Calculated properties

1. I-adsorbed Au(100) (θ = 8.9 I/nm², initially adsorbate-free surface), reaction 1/2 I2(g) → I(surface), surface unit cell of 1.34 nm²: rev-vdW-DF2//r²SCAN+rVV10 (remark: r2SCAN+rVV10 missed its lab check; a rebuilt layer, which a real surface needn't reach) cumulative average reaction energy up to this coverage, starting from zero -0.84 eV, mean energy change of the reaction on going from 5.9 nm⁻² to this coverage -0.11 eV